Computed values

Calculations on an orthorhombic As2 La4 O3 S6(100) slab in Iba2, no. 45 (outermost layer AsS, subsurface S, S and La) with DFT (r2SCAN) yield a height of occupied surface states above the valence-band maximum (VBM) of 0.33 eV and a tensile surface stress τ averaged over in-plane directions of 0.2 N/m.
Calculations on interstitial Na in Na3DyCl6 in P21/c (in the growth that favours it most) with r²SCAN+rVV10 with HSE06 band edges (remark: further charges may be stable) yield a defect formation enthalpy with the Fermi energy at midgap of -0.51 eV.